{"compound": "wurtzite GaN", "system": "Ni-for-Ga substitution (Ni_Ga), charge 0, spin 3/2, about C3v symmetry, nucleus: Ga with 4 N at 1.95 Å, 5.18 Å from the atom with the most spin", "method": "PBEsol on HSE06 geometries", "⁶⁹Ga nuclear quadrupole coupling eQV_zz/h [MHz]": 1.31, "net spin within the atom's Voronoi cell [electrons]": -0.001}
{"compound": "InGaZnO4", "space_group": "P2/m, monoclinic", "system": "vacant In site (Va_In), Ga and Zn ordered in rows, charge -1, spin 1, on the In site with 6 O at a mean 2.19 Å, about C2h symmetry, nucleus: Ga with 5 O at 1.87 to 2.17 Å, 3.7 Å from the atom with the most spin, mean of 4 alike", "method": "PBEsol on HSE06 geometries", "remark": "this charge is never the stable one", "⁶⁹Ga nuclear quadrupole coupling eQV_zz/h [MHz]": 8.39, "net spin within the atom's Voronoi cell [electrons]": -0.001}
{"compound": "beta-Ga2O3", "system": "vacant Ga site (Va_Ga), charge -2, spin 1/2, on the Ga site with 4 O at a mean 1.84 Å, about Cs symmetry, nucleus: Ga with 4 O at 1.82 to 1.87 Å, 3.26 Å from the atom with the most spin, mean of 2 alike", "method": "PBEsol on HSE06 geometries", "remark": "the state is in doubt", "⁶⁹Ga nuclear quadrupole coupling eQV_zz/h [MHz]": 14.9, "net spin within the atom's Voronoi cell [electrons]": -0.001}